Computed values

amorphous InGaZnO4 of low density (4.75 g/cm³), O atom (neighbours Ga at 1.96 Å (which has 4 O), In at 2.19 Å (5 O), In at 2.21 Å (5 O), In at 2.25 Å (5 O); 2.71 Å from the defect) at an O vacancy (charge +2; the missing O was bonded to 2 In, 1 Ga and 1 Zn; nearest metals Ga at 2.1 Å, In at 2.2 Å, In at 2.7 Å, Zn at 2.9 Å and Ga at 3.1 Å) | HSE06 on r2SCAN geometries (remark: such values missed their lab check; a learned potential made the glass; includes a lasting rearrangement of the glass) | quadrupole coupling C_Q of ¹⁷O 1.72 MHz | field-gradient asymmetry η 0.65